Simulation summary

r2SCAN+rVV10 predicts that CaGe₃Te₄ (R3m) has a highest hole effective mass in any crystal direction of 0.77 m_0, a separation ΔE between the top valence band and the next lower band at the hole band edge of 0.80 eV, a minimum energy separation to the next conduction band for states near the CBM of 0.00 eV, a minimum splitting between the top two valence bands near the VBM of 0.09 eV and a max(⟨me*⟩, ⟨mh*⟩) of 0.51 m_0.